DFT results

Within LDA, the (100) face of ScZr₂Zn₅ (I4/mmm) (4.4 Å thick layer) is found to have a computed VBM–CBM gap of 0.00 eV. Within HSE06, the (001) face of Na₃ScF₆ (sodium hexafluoroscandate) (P2₁/c) (16.2 Å thick layer) is found to have a surface formation energy of 0.41 J/m². Within r²SCAN, the (100) face of Fe₂Co₅Ge (Pbam) (9.7 Å thick layer) is found to have a workfunction of 4.18 eV. Within PBEsol, the neutral Cs vacancy (V_{Cs}) in Cs₂PdTeO₆ (P-3m1) (30-atom supercell, referenced to the pure elements) is found to have an E_f of 5.12 eV. Cr at the W position (Cr_{W}) (site 1 of 2) in NbW₂MoS₈ (P1) (1-in-6 replacement) was studied in PBEsol, where its electronic density of states near the Fermi level (within about 0.4 eV) equals 0.302 states/eV per atom. A (001)-oriented slab of ThC (thorium monocarbide) (~8 Å thick, outermost Th replaced by Nb) was studied in PBEsol+SOC, where its workfunction equals 4.31 eV. Ag at the Pt position (Ag_{Pt}) in Fe₂Co₂PtNi₇ (P4/mmm) (1-in-4 replacement) was studied in r²SCAN, where its substitution energy E_sub equals 1.10 eV. The neutral Sc vacancy (V_{Sc}) (next to 3 Pd, 4 Pt and 1 Rh) in Sc₄RhPt₂Pd (R-3m) (32-site supercell) was studied in PBEsol, where its electronic density of states near the Fermi level (within about 0.4 eV) equals 0.576 states/eV per atom.